DFT results

| Compound | Space group | System | Theory | Remark | Result |
|---|---|---|---|---|---|
| Ir(111), with a quarter layer of O in fcc hollows (2×2) | - | N atom (in N2; bonded to N, and to Ir of the surface) of reacted N2O (split into N2 (on Ir) and O (on Ir)), coverage 0.98 per nm² | r²SCAN on r²SCAN+rVV10 geometries | other products may be lower | atoms-in-molecules (AIM) charge on N in the ground state -0.50 e; Bader atomic charge q(N) in the core-hole final state, hole charge counted -0.78 e; Bader electrons gained by the adsorbate upon core-hole creation (overestimates the charge transfer) 0.92 |
| CH2CH* → C2H2* + H* on Al/Rh-terminated RhAl(110) | - | - | optB88-vdW//rev-vdW-DF2 | not checked against measurements | surface reaction energy ΔE, each adsorbate in its own cell -0.34 eV |
| HfN | Fm-3m, cubic | Co hopping between interstitial positions | DFT (r2SCAN) | - | Bader charge on Co at the saddle point -0.01 e; Co magnetic moment at the saddle point 0.0 μB; V_rel (saddle point) 15.9 Å3; shortest Co-N interatomic distance at the saddle point 1.90 angstrom; shortest Co-Hf interatomic distance at the saddle point 2.13 angstrom |
| the aqueous conversion of [Cu(C6H4N3)(H2O)] (linear, singlet, ligand bound by 1 ring N) to [Cu(C6H5N3)(OH)] (linear, singlet, ligand bound by 1 ring N, protonated at ring N) | - | balanced by liquid water; ligand, in any protonation state: benzotriazole | ωB97M-V/SMD//B3LYP-D4 with no outer waters | not checked against measurements | standard-state Gibbs free energy change (25 °C) 13.5 kJ mol⁻¹ |
| InGaZnO4 quenched into the amorphous state at 3 K ps⁻¹ | - | 24 Zn atoms, no defects, quench #1 | DFT (r2SCAN) | such values missed their lab check; a learned potential made the glass | avg. ⁶⁷Zn QCC magnitude (C_Q, all sites) 21.0 MHz; magnitude of the ⁶⁷Zn quadrupole coupling constant C_Q averaged over the 18 atoms with 4 O nearest neighbors 21.9 MHz; magnitude of the ⁶⁷Zn quadrupole coupling constant C_Q averaged over the 6 atoms with 5 O nearest neighbors 18.3 MHz |
| gas-phase dissociation TiCpMe2 → TiMe2 + Cp | - | - | CCSD(T)//ωB97X-D3(BJ) | not checked against measurements | BDE(0 K) 4.44 eV |
| tetragonal (P42/nmc) HfO2 with Al on 12.5% of the cation sites and compensating vacancies on 3.12% of the O sites, with the dopants clustered on neighbouring sites | - | relaxed lattice, Hf28Al4O62 simulation cell | HSE06 on r²SCAN+rVV10 geometries | not checked against measurements; the tetragonal cell is distorted, and is tetragonal only on average | computed band gap (counting any defect levels) 5.99 eV |
| CHC(C)O(ads) on O-precovered Rh(211) with an O areal density of 16.9 × 10^14 cm⁻² | - | 1.07 nm² of surface per periodic cell | r²SCAN+rVV10//rev-vdW-DF2 | the same calculation in rev-vdW-DF2 missed its lab check on clean surfaces; the surface itself rearranges; the layer rearranges into a higher form than its reference, and a lower one may exist; an adsorbed state may be short-lived; the layer has a lower arrangement that the search missed; may include a further rebuilding of the surface; the layer is metastable; the slab's lower magnetic state isn't used | formation energy E_f with respect to gaseous CH4, H2O and H2 5.65 eV; E_ads − E_ads(clean surface), positive if weaker 1.88 eV |
| H2O adsorption complex on clean Pd(111) | - | associative (non-dissociative) adsorption at 0.95 nm⁻² | RPA@PBEsol//r²SCAN+rVV10 | this method missed its lab check | adsorption energy (negative if bound) -0.29 eV |
| ferroelectric orthorhombic HfO2 | - | O monovacancy (V_O), most favourable atomic arrangement for each defect charge | hybrid DFT (HSE06) | the supercell may bias an open shell's anisotropy; a charge isn't stable at this strain; not checked against measurements | E_form(ε_biax = +2%) − E_form(ε_biax = 0), (001) plane, q = +1, E_F = E_V 42 meV |
| isolated O⁰–Pb⁰ atom pair | - | lowest state found, a positive value means Pb is the positive end of the dipole | scalar-relativistic r²SCAN | - | dipole moment μ at an interatomic distance of 0.2 Å -2.83 D; dipole moment μ at an interatomic distance of 0.25 Å -2.09 D; dipole moment μ at an interatomic distance of 0.3 Å -3.51 D; dipole moment μ at an interatomic distance of 0.35 Å -3.91 D; dipole moment μ at an interatomic distance of 0.4 Å 1.47 D; dipole moment μ at an interatomic distance of 0.45 Å 1.66 D |
| amorphous TiO2 with 4.1 OH per 100 Å² of surface | - | inhibitor layer of bis(dimethylamino)dimethylsilane (bound by SiMe2(NMe2)2 + H* → SiC4H12N* + C2H7N), cell footprint 1.46 nm² | rev-vdW-DF2//r²SCAN+rVV10 | r2SCAN+rVV10 missed its lab check on layers' densities and losses; one patch of a glass that a learned potential made | areal density at saturation (limit: no sites left, or further molecules bound more than 0.6 eV less strongly than the first) 2.0 molecules per nm² |